{"formula": "adsorbed cyclo-C(CHC)CH(O)CHCHCHCH on the (10-11) surface of ruthenium", "xc": "rev-vdW-DF2", "shortest bond from adsorbate C to surface Ru [Å]": 2.03, "shortest bond from adsorbate O to surface Ru [Å]": 2.11, "longest C-C bond length within the adsorbate [Å]": 1.53, "C-O bond length within the adsorbate [Å]": 1.45}